Simulation summary

Hf(CH3O)(CH3)* dissociation into Hf(CH3O)* and CH3* on the Hf/N-terminated HfN(100) surface by r2SCAN+rVV10//rev-vdW-DF2 (remark: the same calculation in rev-vdW-DF2 missed its lab check) => ETS − EIS, with the adsorbed reactant as initial state 1.55 eV